tetragonal Hf₂Ge (I4/mcm, No. 140); LDA; formation energy: -0.73 eV/atom
cubic ZrPtGe (F4̄3m, No. 216), uniaxial strain ε = -1% along [110]; PBEsol; longitudinal speed of sound in a polycrystal: 4.893 km/s; transverse speed of sound in a polycrystal: 2.506 km/s; elastic Debye temperature: 312.4 K
tetragonal In₃As₂Sb (I4̄m2, No. 119); PET-OMAD-S (machine-learned potential); volume: 30.3 Å³/atom
rock-salt TiC (Fm-3m), at 9 GPa; AM05; density of states within about 0.2 eV of the Fermi level: 0.148 states/eV per atom; Drude plasma energy (mean over directions): 3.601 eV; resistivity times mean free path, ρλ (mean over directions): 23.43 10⁻¹⁶ Ω m²
Ga3P2N (P3m1); PBEsol (remark: without LO-TO splitting); highest zone-center phonon frequency: 571 cm-1
LiCoSe2 (R-3m); PBEsol0; calculated band gap: 1.89 eV
SrRh2 (Fd-3m); PBEsol; lowest optical phonon at the zone centre (negative if imaginary): 83.32 cm⁻¹
body-centered cubic V; MS2; elastic constant C44: 17.59 GPa; Poisson's ratio (Hill average): 0.434; longitudinal speed of sound in a polycrystal: 6.306 km/s; transverse speed of sound in a polycrystal: 2.146 km/s; elastic Debye temperature: 307.9 K; vs observed: C44 43 GPa (bcc, single crystal, 300 K, adiabatic), Poisson's ratio 0.36 (bcc), longitudinal speed of sound 6.15 km/s, transverse speed of sound 2.69 km/s, Debye temperature 380 K (low-temperature value)
trigonal Pd₂AuInSn (P3m1, No. 156); PBEsol (remark: without LO-TO splitting); highest zone-center phonon frequency: 214 cm-1
Hf2TiN3 (P-3m1); PBE; density of states within about 0.2 eV of the Fermi level: 0.332 states/eV per atom
zinc-blende CdTe (F-43m), +2% biaxial strain in the (001) plane; PBEsol; shear modulus (Hill average): 14.08 GPa; Young's modulus (Hill average): 37.68 GPa; energy relative to the unstrained cell: 3.136 meV/atom; mean in-plane stress, positive in tension: 0.756 GPa; Poisson's ratio (Hill average): 0.338; vs observed: unstrained CdTe (F-43m): shear modulus 13.9 GPa (polycrystal); unstrained CdTe (zincblende, F-43m): Young's modulus 37 GPa, Poisson's ratio 0.41
zinc-blende GaP (F-43m), -1.5% biaxial strain in the (001) plane; PBE+D3(BJ); mean electron effective mass: 0.32 m_e; vs observed: GaP (F-43m): electron mass 0.25 m_e (n-type, cyclotron mass, B along [100], pulsed-field cyclotron resonance)
trigonal TiRuCN (P3m1, No. 156), with the lattice vectors of TiHfCN; r2SCAN; resistivity times mean free path, ρλ (in the basal plane): 10.51 10⁻¹⁶ Ω m²; resistivity times mean free path, ρλ (along c): 14.99 10⁻¹⁶ Ω m²
tetragonal CsBr₂F (P4/mmm, No. 123), +3% isotropic strain within the (001) plane; AM05; energy relative to the unstrained cell: 4.880 meV/atom; mean in-plane stress, positive in tension: 0.707 GPa
rhombohedral CsYTe₂ (R3̄m, No. 166); LDA; hole mass (harmonic mean over directions): 0.303 m_e; shear modulus (Hill average): 18.74 GPa; Young's modulus (Hill average): 47.25 GPa; elastic constant C11: 55.43 GPa; elastic constant C12: 16.03 GPa
fluorite-type PtGa2 (Fm-3m), +2.25% shear strain between [110] and [001]; r2SCAN; density of states within about 0.2 eV of the Fermi level: 0.358 states/eV per atom; mean Fermi velocity: 11.17 10⁵ m/s; Drude plasma energy (mean over directions): 8.475 eV; resistivity times mean free path, ρλ (mean over directions): 8.149 10⁻¹⁶ Ω m²; energy relative to the unstrained cell: 1.024 meV/atom; shear stress: 0.729 GPa